Q: What does GFN1-xTB (tight binding) give for Sn3SiGe4 in P-43m?
A: The SiGe–SnGe mixing energy (F-43m endmembers as reference) is -22.77 meV/atom.